DFT results

iridium (Fm3̄m, #225), random distribution of Hf on the Ir sublattice, concentration of 2.9 per 100 host sites by DFT-PBEsol → typical Hf–Hf NN distance 4.52 angstrom, typical nearest-neighbor distance from Hf to Ir 2.71 angstrom, typical Ir–Ir NN distance 2.69 angstrom